Calculated properties

## Nb$_{2}$Ti$_{3}$C$_{5}$ (niobium titanium carbide) in C2/m
r2SCAN+D3(BJ)-ATM results
formation energy per atom: -0.95 eV/atom